Computed values

According to PBEsol on r2SCAN geometries, the point defect Co(Ru) in Ru in P6₃/mmc, hexagonal has a magnetic moment of Co of 0.0 μB.

According to PBEsol on r2SCAN geometries, interstitial Co (Coᵢ) diffusion in TiSi₂ in Fddd, orthorhombic (a is the shortest and c the longest lattice vector) has a magnetic moment of Co (at the transition state) of 0.0 μB.

At the r2SCAN meta-GGA level, Co on Hf's site in Hf in P63/mmc shows a magnetic moment of Co of 1.65 μB, a relaxation volume of -9.0 Å³ and a shortest Co-Hf distance of 2.72 Å.

At the RPBE on r2SCAN geometries level, Co migration by the vacancy mechanism in Ta2C in P-3m1 (on Ta's site, paired with a vacancy of Ta) shows a magnetic moment of Co (in the lowest state) of 0.0 μB.

At the r2SCAN meta-GGA level, Co solute atom at an Au lattice site, coherent TB on (111), in Au in Fm3̄m, cubic (remark: an electronic state is unsure) shows a magnetic moment of Co (on the site nearest the fault plane) of 2.03 μB and a magnetic moment of Co (far from the fault) of 2.06 μB.

According to r2SCAN meta-GGA, Co interstitial at the (111) intrinsic stacking fault in Si in Fd3̄m, cubic (in the q = +1 charge state) has a magnetic moment of Co (on the lowest site in the fault) of 1.17 μB and a magnetic moment of Co (far from the fault) of 1.61 μB.

According to r2SCAN meta-GGA, the Co_Al-O_i pair in Al in Fm3̄m, cubic (108-site cell, 2.10 Å separation, no common host neighbours, O with 3 Al neighbours) has a magnetic moment of Co of 1.01 μB and a magnetic moment of O of 0.01 μB.

According to r2SCAN meta-GGA, interstitial Co (Coᵢ) diffusion in Zr in P6₃/mmc, hexagonal has a magnetic moment of Co (in the lowest state) of 0.0 μB, a relaxation volume (in the lowest state) of 12.6 Å³ and a shortest Co-Zr distance (in the lowest state) of 2.39 Å.